r2SCAN predicts that the recoil ejection of Cu from the surface of initially adsorbate-free Cu(100) slab with Cl added at an areal density of 1.0 nm⁻² (θ = 0° kick along the outward normal to Cu, anchored by 8 Cu-Cu and 1 Cu-Cl bonds, 1.67 Å below the highest atom, 1.01 nm² cell, 0 K) has a pre-kick average length of its Cu-Cu surface bonds of 2.53 Å, an interatomic distance in the Cu–Cl bond to the surface before momentum transfer of 2.46 Å, a q_Bader of the kicked Cu (before the kick) of 0.12 e, a pre-recoil average Bader net charge of the chlorine atoms bonded to it of -0.58 e and a pre-recoil average Bader net charge of the copper atoms bonded to it of 0.03 e.